Simulation summary

According to MACE-MPA-0+D3(BJ) (machine-learned potential), triclinic In2LuAlSe4S2 (P1) has a transverse speed of sound in a polycrystal of 2.027 km/s and an elastic Debye temperature of 238.3 K. At the GGA-PBEsol level, monoclinic Ag2SiO3 (silver metasilicate) (P2_1/c) shows a transverse speed of sound in a polycrystal of 1.841 km/s and an elastic Debye temperature of 259.0 K. According to PET-OMAD-S (machine-learned potential), cubic Ti4IrPt3Ge4 (P-43m) has a transverse speed of sound in a polycrystal of 2.216 km/s and an elastic Debye temperature of 287.2 K. At the MACE-MPA-0 (machine-learned potential) level, RbKIn2PbSn (Imm2) shows a transverse speed of sound in a polycrystal of 1.223 km/s and an elastic Debye temperature of 121.7 K.